Formula, Space group, System, Functional, Result
Sc₃RuAl₂, P4/mmm, "Sc_Ru⁰, calculated in a cell of 24 atoms", PBEsol, density of states within about 0.4 eV of the Fermi level 0.592 states/eV per atom
Zr₄CoGa, P4/mcc, "Vac_Co⁰, calculated in a cell of 24 atoms", r2SCAN+rVV10, density of states within about 0.4 eV of the Fermi level 1.204 states/eV per atom
Pt₉Cu₂Ga, P4/mmm, "Vac_Pt⁰ (site 1 of 4), calculated in a cell of 48 atoms", PBEsol, density of states within about 0.4 eV of the Fermi level 0.807 states/eV per atom
Sc₃NbPd₁₂, P4/mmm, "Pd_Sc⁰ (site 1 of 2), calculated in a cell of 32 atoms", SOGGA11, density of states within about 0.4 eV of the Fermi level 0.566 states/eV per atom
EuGe2-type BaSi₂, -, "Sc_Ba, with 11.1% scandium", PBEsol, density of states within about 0.4 eV of the Fermi level 0.336 states/eV per atom
NiCo₂Se₄, I4₁/amd, "Sb_Se, 1/16 substitution", PBEsol, density of states within about 0.4 eV of the Fermi level 0.534 states/eV per atom
Pd8AuSn6, R-3, "neutral Sn vacancy, 30-atom cell", r2SCAN, density of states within about 0.4 eV of the Fermi level 0.401 states/eV per atom
MnAl12, Im-3, -, PBEsol+SOC, density of states within about 0.4 eV of the Fermi level 0.312 states/eV per atom
MgTiZn₆, P4/mmm, "Mg_Ti⁰, calculated in a cell of 32 atoms", r2SCAN-L, density of states within about 0.4 eV of the Fermi level 0.449 states/eV per atom
Y₄As₃Sb, Cmmm, "Ge_Sb, 1/4 substitution", LDA, density of states within about 0.4 eV of the Fermi level 0.223 states/eV per atom
Sc₆In₂O, Fm-3m, "Cd_In, 1/8 substitution", PBEsol, density of states within about 0.4 eV of the Fermi level 0.994 states/eV per atom
Hf₂GeSb, R3m, "Pb_Sb, 1/13 substitution", r2SCAN, density of states within about 0.4 eV of the Fermi level 0.496 states/eV per atom
V₆IrAl, Pm-3, "Ru_Ir, 1/4 substitution", HSE06, density of states within about 0.4 eV of the Fermi level 0.611 states/eV per atom
Pd₁₀ZnCuBi₂, I4/mmm, -, PBEsol, density of states within about 0.4 eV of the Fermi level 0.665 states/eV per atom; energy of mixing from Pd5ZnBi and Pd5CuBi in the P4/mmm structure 3.107 meV/atom
HfZr₃Bi₄, Pmmn, "Ta_Hf, 1/4 substitution", PBEsol, density of states within about 0.4 eV of the Fermi level 0.606 states/eV per atom
Nb₄O₅, P4₂/nmc, -, HSE12, density of states within about 0.4 eV of the Fermi level 0.134 states/eV per atom